oxygen vacancy near the a-SiO₂/β-Ga₂O₃(2̄01) interface, a-SiO₂ side, 5.7 Å from interface 1, site with 2 Si nearest neighbors by TASK (remark: one site in one model; a metastable level in HSE06; the same calculation in HSE06 missed its lab check) → ε(+1/0) above the β-Ga₂O₃ valence band maximum 0.27 eV
C on O's site near the interface of amorphous Al2O3 on β-Ga2O3(-201), at a depth of 0.8 Å inside the β-Ga₂O₃, measured from interface 1 by r²SCAN (remark: one site in one model; the defect moves or rebonds away from this site; includes a wider rearrangement of the stack; the same calculation in HSE06 missed its lab check) → ε(+6/+4) above the β-Ga₂O₃ valence band maximum 1.10 eV